crystal & space group & functional & calculated band-gap energy [eV] \\
\hline
C$_{19}$H$_{17}$ClO$_2$ & P-1, triclinic & HSE06 & 3.91 \\